pristine Ru(0001), reaction Hthd → C11H19O2* + H* (by C-H scission; Hthd = 2,2,6,6-tetramethyl-3,5-heptanedione (enol)), A = 1.57 nm² per cell / r2SCAN+rVV10 / dTS(C–H) of the bond cleaved in the reaction: 1.57 angstrom / lower bound on the imaginary frequency along the reaction coordinate at the transition state: 887 cm^-1 / zero-point energy correction to the transition-state energy relative to the separated reactants: -0.30 eV
pristine Mo(110), reaction NMe3 → C3H8N* + H* (by C-H scission; NMe3 = trimethylamine), A = 1.12 nm² per cell / r2SCAN+rVV10 / dTS(C–H) of the bond cleaved in the reaction: 1.49 angstrom / lower bound on the imaginary frequency along the reaction coordinate at the transition state: 1175 cm^-1 / zero-point energy correction to the transition-state energy relative to the separated reactants: -0.14 eV
pristine Cu(111), reaction C2H5O* → C2H4O + H* at a full inhibitor layer of ethanol (bound by EtOH → C2H5O* + ½ H2; 4.7 per nm²), A = 1.48 nm² per cell / r2SCAN+rVV10 / dTS(C–H) of the bond cleaved in the reaction: 1.67 angstrom / smallest of the 3 scissile oxygen–copper bond distances at the transition state: 2.02 angstrom / longest oxygen–copper distance in the transition state among the 3 such bonds broken in the reaction: 3.12 angstrom / lower bound on the imaginary frequency along the reaction coordinate at the transition state: 801 cm^-1 / zero-point energy correction to the activation energy: -0.23 eV
pristine W(110), reaction LaCp3 → C15H14La* + H* (by C-H scission; LaCp3 = tris(cyclopentadienyl)lanthanum), A = 1.13 nm² per cell / r2SCAN+rVV10 (remark: crowded by its periodic images) / dTS(C–H) of the bond cleaved in the reaction: 1.45 angstrom / lower bound on the imaginary frequency along the reaction coordinate at the transition state: 910 cm^-1 / zero-point energy correction to the transition-state energy relative to the separated reactants: -0.28 eV
TiN (100), bare, reaction hexyne → C6H9* + H* (by C-H scission, on the surface's metal atoms; hexyne = 3-hexyne), A = 1.16 nm² per cell / r2SCAN+rVV10 / dTS(C–H) of the bond cleaved in the reaction: 1.64 angstrom / lower bound on the imaginary frequency along the reaction coordinate at the transition state: 800 cm^-1 / zero-point energy correction to the transition-state energy relative to the separated reactants: -0.21 eV